First-principles data

We ran PBEsol on Ge7Si5 (C2) and found that its lowest optical phonon at the zone centre (negative if imaginary) is 80.57 cm⁻¹. When rutile SnO2 (P42/mnm) is calculated with rigid-ion Morse (force field), the lowest optical phonon at the zone centre (negative if imaginary) is 171.3 cm⁻¹.